DFT results

Crystal, Symmetry, System, Method, Remark, Result
shcherbinaite (O5V2), -, "manganese substitutional on vanadium, sublattice concentration 1/8", r²SCAN, -, lattice constant a 3.564 Å; lattice constant b 11.37 Å; lattice constant c 4.408 Å; mean distance from the doped site to its 5 nearest neighbours 1.789 Å; change in volume per atom 0.141 %
(110) CuNi5 surface, P4/mmm, thickness t = 6.9 Å, HSE06, "doubtful: the cells may be in different spin or electronic states, so their differences needn't come from the stated change", net magnetic moment 0.7 μB/atom
(100) HfS4W surface, P21, thickness t = 11.3 Å, WC, -, ionization energy 4.9 eV
Mo3NbSSe7, P3m1, "antimony substitutional on sulfur, sublattice concentration 1/4", SCAN+rVV10, -, density of states within about 0.4 eV of the Fermi level 0.286 states/eV per atom
ordered ReS0.5Se0.5Te, P-1, "nanosheet, 3L", rVV10, -, electron affinity 4.2 eV
(010) AuBiO2 surface, P21/m, thickness t = 10.9 Å, HSE06, -, electron affinity 3.1 eV
NpCl4, I41/amd, -, PBEsol, -, largest spin moment on one atom 2.927 μB
PdSSn, Pca21, "neutral tin self-interstitial, 24-atom cell, chemical potentials of the pure elements", PBEsol, -, formation energy 3.8 eV
TaSn2S3TeSe2, Cm, -, r2SCAN+D3(BJ), "doubtful: the average over energy may be far from the value at the Fermi level itself, and can even change the other way", density of states within about 0.4 eV of the Fermi level 0.360 states/eV per atom
AgCo, P3m1, -, PBEsol+DMFT, -, largest lasting moment of a d shell in the paramagnet 1.157 μB; largest instantaneous moment of a d shell 1.735 μB; mass enhancement of the quasiparticles 3.032
Hf3In3Rh2, P31m, "gallium substitutional on indium, sublattice concentration 1/18", r²SCAN, -, substitution energy -0.1 eV
(100) Au2CaSi2 surface, I4/mmm, thickness t = 10.8 Å, r2SCAN+SOC, -, density of states within about 0.2 eV of the Fermi level 0.373 states/eV per atom
AgCa2CuLa2Pd2, Cm, -, HISS, -, density of states within about 0.4 eV of the Fermi level 0.550 states/eV per atom
B2Fe3, P4/mbm, -, r²SCAN, doubtful; without LO-TO splitting, highest zone-center phonon frequency 735 cm-1
In4Ir3Rh, I4/mmm, -, MACE-MPA-0 (machine-learned potential), doubtful: the cell is unstable against strain in DFT, shear modulus (Hill average) 40.49 GPa; Young's modulus (Hill average) 112.5 GPa; elastic constant C11 255.0 GPa; elastic constant C12 90.08 GPa; elastic constant C13 160.5 GPa; elastic constant C33 185.9 GPa
B2V3, P4/mbm, "tin substitutional on vanadium (12-fold site), sublattice concentration 1/18", r²SCAN, -, substitution energy 2.7 eV
InO2Sc3, Pmmn, -, r²SCAN, -, density of states within about 0.4 eV of the Fermi level 0.339 states/eV per atom
C5NbTa3V, R3m, -, r2SCAN-L, doubtful: it includes the strain energy of another functional's geometry, formation energy -0.6 eV/atom
Sr2CaP4, Fdd2, "(010) surface, 12.8 Å film", PBEsol, -, ionization energy 3.3 eV
Zr2Al3, P4/m, -, HSE06, -, theoretical band gap 0.0 eV
CaTiN2, Pmmn, "(100) surface, 9.0 Å film", r²SCAN, -, surface energy 1.4 J/m2
Ag4CuIn3, P3m1, "(11-20) surface, 7.7 Å film", LDA, -, work function 4.2 eV
ordered Mg0.5Cd0.5S, P-4m2, "neutral cadmium vacancy, periodic cell with 32 atoms", PBEsol+D3(BJ), -, net spin moment of the cell 1.986 μB; largest spin moment on one atom 0.192 μB
Al3As5Ga6Sb3Te, Cm, two dopants in close proximity, r²SCAN, "doubtful: the cells may differ in a second way, such as a distortion that only some of them made, so their differences needn't come from the stated change", interaction energy of the pair (negative for attraction) 0.247 eV
Mg2Au3Ag4, C2/m, -, PBEsol, -, volume 17 Å³/atom
Cl6K2Tc, -, "film, in (111) orientation,, thickness ≈ 11 Å", vdW-DF3-opt1, -, theoretical band gap 0.0 eV
CuS4Se4Zr4, F-43m, -, PBEsol, without LO-TO splitting, highest zone-center phonon frequency 367 cm-1
ordered BaSe0.6S0.2Te0.2, Imm2, -, PBEsol, doubtful, mean electron effective mass 0.41 m_e
Y2RhZn6, P-3m1, -, SevenNet-0 (machine-learned potential), -, shear modulus (Hill average) 9.69 GPa; Young's modulus (Hill average) 27.97 GPa; elastic constant C11 95.52 GPa; elastic constant C12 73.79 GPa; elastic constant C13 78.38 GPa; elastic constant C33 85.84 GPa
Pb2CdSSe2, I4mm, "(100) surface, 8.4 Å film", PBEsol, -, theoretical band gap 0.9 eV
Ge2HfTaV2, P4mm, "scandium substitutional on hafnium, sublattice concentration 1/4", r²SCAN, -, density of states within about 0.4 eV of the Fermi level 0.424 states/eV per atom
(110) Au8Pd surface, I4/mmm, thickness t = 18.2 Å, r²SCAN, -, surface energy 1.1 J/m2